r²SCAN+rVV10 run on Zr(NEtMe)4 adsorbed on Ru(0001), with a quarter layer of O in hcp hollows (2×2), adsorbed as the whole molecule, 0.57 per square nanometre finished: minimum C-Ru distance between adsorbate C and surface Ru = 2.61 Å, minimum N-Ru distance between adsorbate N and surface Ru = 2.23 Å, minimum Zr-O distance between adsorbate Zr and surface O = 2.12 Å, minimum H-Ru distance between adsorbate H and surface Ru = 2.04 Å, maximum adsorption-induced Zr–N bond length change = 0.208 Å, maximum adsorption-induced C–N bond length change = 0.041 Å